With vdW-DF, we obtain for hexagonal tungsten mononitride (space group P63/mmc) a density of states within about 0.4 eV of the Fermi level of 0.342 states/eV per atom.
With PBEsol, we obtain for the point defect P_C in antiperovskite MgCNi3 (on 1 of 8 sublattice sites) a density of states within about 0.4 eV of the Fermi level of 0.577 states/eV per atom.
With r²SCAN, we obtain for the point defect V_P^{0} in orthorhombic TaNbAsP (space group Imm2) (supercell size: 36 atoms) a density of states within about 0.4 eV of the Fermi level of 0.283 states/eV per atom.
With r²SCAN+rVV10, we obtain for ZrTiN (space group Pmn21) a density of states within about 0.4 eV of the Fermi level of 0.482 states/eV per atom.